| Compound | Symmetry | Method | Shear modulus [GPa] | Young's modulus (Y) [GPa] |
|---|---|---|---|---|
| Bi<sub>5</sub>Ir<sub>2</sub>O<sub>12</sub> | C2/m | DFT (r2SCAN) | 48 | 128 |